[r²SCAN on HSE06 geometries] diamond cubic Si in Fd-3m, Sn–C complex (Sn_Si–C_i), charge +1, spin 1/2, about Cs symmetry, nucleus: Si with 1 C at 1.78 Å and 3 Si at 2.31 to 2.65 Å, 1.78 Å from the atom with the most spin (remark: sensitive to the k-mesh; rough, as it's sensitive to the k-mesh; the isotropic part lacks core polarization): isotropic ²⁹Si hyperfine coupling a = 29.8 MHz, axial ²⁹Si hyperfine coupling b (A∥ = a + 2b) = -0.98 MHz
[r²SCAN on HSE06 geometries] 4H-SiC, H–N complex (H_i–N_i), 4H polytype, charge +1, spin 1/2, about Cs symmetry, nucleus: Si with 4 C at 1.84 to 1.88 Å, 2.65 Å from the atom with the most spin, mean of 2 alike (remark: the isotropic part lacks core polarization): isotropic ²⁹Si hyperfine coupling a = -48.0 MHz, axial ²⁹Si hyperfine coupling b (A∥ = a + 2b) = -12.2 MHz
[DD-PBE0 on HSE06 geometries] quartz (SiO2) in P3_221, Sn–vacancy complex (Sn_Si–v_O), charge +1, spin 1/2, about C1 symmetry, nucleus: Si with 4 O at 1.60 to 1.62 Å, 3.31 Å from the atom with the most spin (remark: this charge is never the stable one; the isotropic part lacks core polarization): isotropic ²⁹Si hyperfine coupling a = -21.1 MHz, axial ²⁹Si hyperfine coupling b (A∥ = a + 2b) = -1.97 MHz
[PBEsol on HSE06 geometries] beta-Si3N4 in P63/m, interstitial N, charge -2, spin 1/2, about C1 symmetry, nucleus: Si with 5 N at 1.77 to 1.86 Å, 1.79 Å from the atom with the most spin (remark: this charge is never the stable one; the isotropic part lacks core polarization): isotropic ²⁹Si hyperfine coupling a = 23.7 MHz, axial ²⁹Si hyperfine coupling b (A∥ = a + 2b) = -3.05 MHz